DFT results

hexagonal gallium(III) nitride, defect pair of a gallium vacancy and a fluorine interstitial, charge -1, spin 1/2, about C1 symmetry, nucleus: Ga with 4 N at 1.92 to 1.96 Å, 1.92 Å from the atom with the most spin
functional: PBEsol on HSE06 geometries
C_Q(⁶⁹Ga): 11.1 MHz
Voronoi spin population of the atom: -0.002 electrons

beta-gallium(III) oxide [C2/m], defect pair of a fluorine atom occupying an oxygen lattice site and a gallium vacancy, charge -1, spin 1/2, on the Ga site with 4 O at a mean 1.84 Å and the O site with 3 Ga at a mean 1.91 Å, about Cs symmetry, nucleus: Ga with 6 O at 1.96 to 2.04 Å, part of the defect, 3.71 Å from the atom with the most spin
functional: r2SCAN on HSE06 geometries
C_Q(⁶⁹Ga): 20.2 MHz
Voronoi spin population of the atom: -0.001 electrons

InGaZnO4 [P2/m], Si on Ga's site next to a vacancy of Zn, Ga and Zn ordered in rows, charge 0, spin 1/2, about C1 symmetry, nucleus: Ga with 5 O at 1.87 to 2.18 Å, 1.89 Å from the atom with the most spin
functional: HSE06 hybrid DFT
remark: this charge is never the stable one
C_Q(⁶⁹Ga): -11.4 MHz
η: 0.26
Voronoi spin population of the atom: -0.009 electrons
N_s↑ − N_s↓ in the atom's PAW sphere: -0.006 electrons
atomic p spin population ρ_p (PAW sphere): -0.010 electrons
d-projected spin magnetization within the atom's PAW sphere: 0.002 electrons